Simulation summary

compound  symmetry  system  theory  remark  result
rutile SnO2  P42/mnm  In on Sn's site next to In on Sn's site, in its lowest form at each charge  DD-r2SCAN  the supercell may bias an open shell's anisotropy; not checked against measurements  lowest principal value of the defect elastic dipole, q = -1, Fermi energy at the valence-band maximum (expansion positive) 8.4 eV; intermediate principal double-force moment of the defect (elastic dipole, positive = expansive), charge -1, Fermi level at the top of the valence band 16.1 eV; most positive principal value of the elastic dipole tensor for charge state -1, Fermi level pinned at the VBM (positive for an expansive defect) 18.3 eV
quartz (silicon(IV) oxide)  P3$_2$21, no. 154  tin–sulfur defect pair (SnSi–SO), lowest-energy configuration for each charge state  DFT (r2SCAN)  not checked against measurements  algebraically smallest eigenvalue of P$_{ij}$, the elastic dipole tensor, in the 0 charge state (positive if the crystal expands) 3.7 eV; median of the three elastic dipole tensor eigenvalues for the defect with charge 0 (positive when the crystal tends to expand) 9.1 eV; highest principal component of the elastic dipole tensor, P$_{max}$ (charge state 0, positive for expansion of the host) 14.4 eV
magnesium monoxide (MgO)  Fm$\bar{3}$m, no. 225  vacancy–sulfur defect pair (VO–SO), in the lowest-lying minimum on its diffusion path  DFT-PBEsol  not checked against measurements  lowest principal value of the defect elastic dipole, q = +2, Fermi energy at the valence-band maximum (expansion positive) 18.6 eV; intermediate principal double-force moment of the defect (elastic dipole, positive = expansive), charge +2, Fermi level at the top of the valence band 22.8 eV; most positive principal value of the elastic dipole tensor for charge state +2, Fermi level pinned at the VBM (positive for an expansive defect) 25.4 eV
β-Si3N4  P63/m  Ti on Si's site next to a vacancy of N, in its lowest form at each charge  DFT (r2SCAN)  not checked against measurements  lowest principal value of the defect elastic dipole, q = -1, Fermi energy at the valence-band maximum (expansion positive) 0.4 eV; intermediate principal double-force moment of the defect (elastic dipole, positive = expansive), charge -1, Fermi level at the top of the valence band 6.6 eV; most positive principal value of the elastic dipole tensor for charge state -1, Fermi level pinned at the VBM (positive for an expansive defect) 10.2 eV
C  Fd-3m  Be on C's site next to N on C's site, in its lowest form at each charge  DD-r2SCAN  -  algebraically smallest eigenvalue of P$_{ij}$, the elastic dipole tensor, in the 0 charge state (positive if the crystal expands) 4.1 eV; median of the three elastic dipole tensor eigenvalues for the defect with charge 0 (positive when the crystal tends to expand) 11.8 eV; highest principal component of the elastic dipole tensor, P$_{max}$ (charge state 0, positive for expansion of the host) 12.8 eV
theta-tantalum(III) nitride  -  helium interstitial (He$_{\mathrm{i}}$), in the lowest-lying minimum on its diffusion path  DFT-PBEsol  not checked against measurements  lowest principal value of the force dipole tensor (positive when it dilates the crystal) 5.8 eV; P$_2$, elastic dipole tensor eigenvalue with P$_1$ ≤ P$_2$ ≤ P$_3$ (positive for expansion) 11.9 eV; maximum eigenvalue of the elastic dipole tensor P$_{ij}$ (positive = expansive) 11.9 eV
wurtzite aluminium nitride  P6$_3$mc, no. 186  sulfur–carbon defect pair (SN–CN), lowest-energy configuration for each charge state  DD-r2SCAN  not checked against measurements  lowest principal value of the defect elastic dipole, q = +1, Fermi energy at the valence-band maximum (expansion positive) 16.8 eV; intermediate principal double-force moment of the defect (elastic dipole, positive = expansive), charge +1, Fermi level at the top of the valence band 20.9 eV; most positive principal value of the elastic dipole tensor for charge state +1, Fermi level pinned at the VBM (positive for an expansive defect) 25.8 eV
wurtzite GaN  P63mc  Mn on Ga's site next to O on N's site, in its lowest form at each charge  DD-r2SCAN  the pair may not be bound; not checked against measurements  lowest principal value of the defect elastic dipole, q = +2, Fermi energy at the valence-band maximum (expansion positive) -4.8 eV; intermediate principal double-force moment of the defect (elastic dipole, positive = expansive), charge +2, Fermi level at the top of the valence band 2.5 eV; most positive principal value of the elastic dipole tensor for charge state +2, Fermi level pinned at the VBM (positive for an expansive defect) 8.7 eV
cubic scandium sesquioxide  -  magnesium–magnesium defect pair (MgSc–MgSc), lowest-energy configuration for each charge state  DFT (r2SCAN)  the pair may not be bound; not checked against measurements  lowest principal value of the defect elastic dipole, q = -2, Fermi energy at the valence-band maximum (expansion positive) -1.8 eV; intermediate principal double-force moment of the defect (elastic dipole, positive = expansive), charge -2, Fermi level at the top of the valence band -1.1 eV; most positive principal value of the elastic dipole tensor for charge state -2, Fermi level pinned at the VBM (positive for an expansive defect) -0.3 eV
monoclinic HfO2  P21/c  Ca on Hf's site next to interstitial H, in its lowest form at each charge  DFT (r2SCAN)  the pair may not be bound; not checked against measurements  lowest principal value of the defect elastic dipole, q = -3, Fermi energy at the valence-band maximum (expansion positive) 9.6 eV; intermediate principal double-force moment of the defect (elastic dipole, positive = expansive), charge -3, Fermi level at the top of the valence band 14.2 eV; most positive principal value of the elastic dipole tensor for charge state -3, Fermi level pinned at the VBM (positive for an expansive defect) 24.9 eV
α-quartz GeO2  P3121  C on O's site next to a vacancy of O, in the lowest form on its migration path  DFT-PBEsol  a rival form or path lies close; not checked against measurements  lowest principal value of the defect elastic dipole, q = -2, Fermi energy at the valence-band maximum (expansion positive) -9.3 eV; intermediate principal double-force moment of the defect (elastic dipole, positive = expansive), charge -2, Fermi level at the top of the valence band -7.1 eV; most positive principal value of the elastic dipole tensor for charge state -2, Fermi level pinned at the VBM (positive for an expansive defect) 2.6 eV
zincblende indium monophosphide  F$\bar{4}$3m, no. 216  hydrogen–magnesium defect pair (H$_{\mathrm{i}}$–Mg$_{\mathrm{In}}$), lowest-energy configuration for each charge state  DFT (r2SCAN)  -  algebraically smallest eigenvalue of P$_{ij}$, the elastic dipole tensor, in the 0 charge state (positive if the crystal expands) 3.4 eV; median of the three elastic dipole tensor eigenvalues for the defect with charge 0 (positive when the crystal tends to expand) 3.4 eV; highest principal component of the elastic dipole tensor, P$_{max}$ (charge state 0, positive for expansion of the host) 4.0 eV
hafnium(IV) silicate (HfSiO$_4$)  I4$_1$/amd, no. 141  silver interstitial (Ag$_{\mathrm{i}}$), in the lowest-lying minimum on its diffusion path  hybrid DFT (HSE06)  a rival form or path lies close; the supercell may bias an open shell's anisotropy; not checked against measurements  algebraically smallest eigenvalue of P$_{ij}$, the elastic dipole tensor, in the 0 charge state (positive if the crystal expands) 13.8 eV; median of the three elastic dipole tensor eigenvalues for the defect with charge 0 (positive when the crystal tends to expand) 20.1 eV; highest principal component of the elastic dipole tensor, P$_{max}$ (charge state 0, positive for expansion of the host) 28.0 eV
zincblende gallium monoarsenide  F$\bar{4}$3m, no. 216  hydrogen–silicon defect pair (H$_{\mathrm{i}}$–Si$_{\mathrm{As}}$), lowest-energy configuration for each charge state  DD-r2SCAN  -  algebraically smallest eigenvalue of P$_{ij}$, the elastic dipole tensor, in the 0 charge state (positive if the crystal expands) 3.2 eV; median of the three elastic dipole tensor eigenvalues for the defect with charge 0 (positive when the crystal tends to expand) 3.2 eV; highest principal component of the elastic dipole tensor, P$_{max}$ (charge state 0, positive for expansion of the host) 6.2 eV
cubic Y2O3  Ia-3  Sb on Y's site, in its lowest form at each charge  DFT (r2SCAN)  not checked against measurements  lowest principal value of the defect elastic dipole, q = +2, Fermi energy at the valence-band maximum (expansion positive) -9.1 eV; intermediate principal double-force moment of the defect (elastic dipole, positive = expansive), charge +2, Fermi level at the top of the valence band -9.1 eV; most positive principal value of the elastic dipole tensor for charge state +2, Fermi level pinned at the VBM (positive for an expansive defect) -6.4 eV
c-elemental silicon  -  nickel–indium defect pair (Ni$_{\mathrm{i}}$–In$_{\mathrm{Si}}$), lowest-energy configuration for each charge state  DD-r2SCAN  -  lowest principal value of the defect elastic dipole, q = +1, Fermi energy at the valence-band maximum (expansion positive) -0.2 eV; intermediate principal double-force moment of the defect (elastic dipole, positive = expansive), charge +1, Fermi level at the top of the valence band 14.0 eV; most positive principal value of the elastic dipole tensor for charge state +1, Fermi level pinned at the VBM (positive for an expansive defect) 17.8 eV
zincblende aluminium arsenide  F$\bar{4}$3m, no. 216  vacancy–oxygen defect pair (VAl–OAs), lowest-energy configuration for each charge state  hybrid DFT (HSE06)  not checked against measurements  lowest principal value of the defect elastic dipole, q = -1, Fermi energy at the valence-band maximum (expansion positive) -22.4 eV; intermediate principal double-force moment of the defect (elastic dipole, positive = expansive), charge -1, Fermi level at the top of the valence band -17.3 eV; most positive principal value of the elastic dipole tensor for charge state -1, Fermi level pinned at the VBM (positive for an expansive defect) -6.8 eV
3C-carborundum  -  vacancy–oxygen defect pair (VSi–OC), lowest-energy configuration for each charge state  DFT (r2SCAN)  not checked against measurements  lowest principal value of the defect elastic dipole, q = +1, Fermi energy at the valence-band maximum (expansion positive) -4.6 eV; intermediate principal double-force moment of the defect (elastic dipole, positive = expansive), charge +1, Fermi level at the top of the valence band -1.9 eV; most positive principal value of the elastic dipole tensor for charge state +1, Fermi level pinned at the VBM (positive for an expansive defect) 7.1 eV
α-aluminum(III) oxide  -  nitrogen–chlorine defect pair (NO–ClO), lowest-energy configuration for each charge state  hybrid DFT (HSE06)  not checked against measurements  lowest principal value of the defect elastic dipole, q = +2, Fermi energy at the valence-band maximum (expansion positive) 13.5 eV; intermediate principal double-force moment of the defect (elastic dipole, positive = expansive), charge +2, Fermi level at the top of the valence band 18.6 eV; most positive principal value of the elastic dipole tensor for charge state +2, Fermi level pinned at the VBM (positive for an expansive defect) 37.0 eV
ordered Hf$_{0.5}$Zr$_{0.5}$O$_2$  Pc, no. 7  vacancy–scandium defect pair (VO–ScHf), alloy with ordered site occupancies, energetically preferred defect structure taken separately for each charge  DFT (r2SCAN)  the supercell may bias an open shell's anisotropy; not checked against measurements  algebraically smallest eigenvalue of P$_{ij}$, the elastic dipole tensor, in the 0 charge state (positive if the crystal expands) -3.4 eV; median of the three elastic dipole tensor eigenvalues for the defect with charge 0 (positive when the crystal tends to expand) 0.1 eV; highest principal component of the elastic dipole tensor, P$_{max}$ (charge state 0, positive for expansion of the host) 2.1 eV
zincite (zinc monoxide)  -  lithium–silver defect pair (Li$_{\mathrm{i}}$–Ag$_{\mathrm{Zn}}$), lowest-energy configuration for each charge state  DFT (r2SCAN)  not checked against measurements  lowest principal value of the defect elastic dipole, q = +1, Fermi energy at the valence-band maximum (expansion positive) 9.1 eV; intermediate principal double-force moment of the defect (elastic dipole, positive = expansive), charge +1, Fermi level at the top of the valence band 12.2 eV; most positive principal value of the elastic dipole tensor for charge state +1, Fermi level pinned at the VBM (positive for an expansive defect) 13.4 eV
diamond-cubic germanium  -  silicon–nitrogen defect pair (SiGe–NGe), lowest-energy configuration for each charge state  hybrid DFT (HSE06)  -  lowest principal value of the defect elastic dipole, q = +1, Fermi energy at the valence-band maximum (expansion positive) -14.6 eV; intermediate principal double-force moment of the defect (elastic dipole, positive = expansive), charge +1, Fermi level at the top of the valence band -12.8 eV; most positive principal value of the elastic dipole tensor for charge state +1, Fermi level pinned at the VBM (positive for an expansive defect) -12.8 eV
zinc-blende GaP  F-43m  Cr on Ga's site, in its lowest form at each charge  DFT (r2SCAN)  not checked against measurements  lowest principal value of the defect elastic dipole, q = -1, Fermi energy at the valence-band maximum (expansion positive) -2.6 eV; intermediate principal double-force moment of the defect (elastic dipole, positive = expansive), charge -1, Fermi level at the top of the valence band 2.6 eV; most positive principal value of the elastic dipole tensor for charge state -1, Fermi level pinned at the VBM (positive for an expansive defect) 2.6 eV
β-gallium sesquioxide  -  gallium–magnesium defect pair (Ga$_{\mathrm{i}}$–Mg$_{\mathrm{Ga}}$), lowest-energy configuration for each charge state  DFT (r2SCAN)  not checked against measurements  algebraically smallest eigenvalue of P$_{ij}$, the elastic dipole tensor, in the 0 charge state (positive if the crystal expands) 13.8 eV; median of the three elastic dipole tensor eigenvalues for the defect with charge 0 (positive when the crystal tends to expand) 25.2 eV; highest principal component of the elastic dipole tensor, P$_{max}$ (charge state 0, positive for expansion of the host) 42.5 eV
monoclinic zirconium(IV) oxide  P2$_1$/c, no. 14  yttrium–titanium defect pair (YZr–TiZr), lowest-energy configuration for each charge state  hybrid DFT (HSE06)  not checked against measurements  lowest principal value of the defect elastic dipole, q = -1, Fermi energy at the valence-band maximum (expansion positive) -3.0 eV; intermediate principal double-force moment of the defect (elastic dipole, positive = expansive), charge -1, Fermi level at the top of the valence band 1.5 eV; most positive principal value of the elastic dipole tensor for charge state -1, Fermi level pinned at the VBM (positive for an expansive defect) 8.1 eV
cubic boron monoarsenide  F$\bar{4}$3m, no. 216  silicon–silicon defect pair (SiB–SiAs), lowest-energy configuration for each charge state  DFT (r2SCAN)  not checked against measurements  algebraically smallest eigenvalue of P$_{ij}$, the elastic dipole tensor, in the 0 charge state (positive if the crystal expands) 9.8 eV; median of the three elastic dipole tensor eigenvalues for the defect with charge 0 (positive when the crystal tends to expand) 9.8 eV; highest principal component of the elastic dipole tensor, P$_{max}$ (charge state 0, positive for expansion of the host) 11.0 eV
CaF2  Fm-3m  La on Ca's site next to interstitial H, in its lowest form at each charge  DFT (r2SCAN)  not checked against measurements  algebraically smallest eigenvalue of P$_{ij}$, the elastic dipole tensor, in the 0 charge state (positive if the crystal expands) 6.2 eV; median of the three elastic dipole tensor eigenvalues for the defect with charge 0 (positive when the crystal tends to expand) 7.9 eV; highest principal component of the elastic dipole tensor, P$_{max}$ (charge state 0, positive for expansion of the host) 7.9 eV
c-boron nitride  -  silicon–oxygen defect pair (SiB–ON), lowest-energy configuration for each charge state  DFT (r2SCAN)  the pair may not be bound; not checked against measurements  lowest principal value of the defect elastic dipole, q = +2, Fermi energy at the valence-band maximum (expansion positive) 16.4 eV; intermediate principal double-force moment of the defect (elastic dipole, positive = expansive), charge +2, Fermi level at the top of the valence band 20.9 eV; most positive principal value of the elastic dipole tensor for charge state +2, Fermi level pinned at the VBM (positive for an expansive defect) 20.9 eV
hexagonal lanthanum sesquioxide  -  silicon–nitrogen defect pair (SiLa–NO), lowest-energy configuration for each charge state  DD-r2SCAN  not checked against measurements  lowest principal value of the defect elastic dipole, q = +2, Fermi energy at the valence-band maximum (expansion positive) -14.7 eV; intermediate principal double-force moment of the defect (elastic dipole, positive = expansive), charge +2, Fermi level at the top of the valence band -5.9 eV; most positive principal value of the elastic dipole tensor for charge state +2, Fermi level pinned at the VBM (positive for an expansive defect) 2.7 eV